CaPdZn₃ (Cmcm)
functional: r²SCAN
volume-specific absorption cross-section σ_abs/V of a small sphere in H₂O (400–700 nm): 23 μm²/μm³
volume-specific absorption cross-section σ_abs/V of a small sphere in H₂O (700–1350 nm): 3.5 μm²/μm³

SrInSi (C2/m)
functional: r²SCAN
volume-specific absorption cross-section σ_abs/V of a small sphere in H₂O (400–700 nm): 18 μm²/μm³
volume-specific absorption cross-section σ_abs/V of a small sphere in H₂O (700–1350 nm): 8.1 μm²/μm³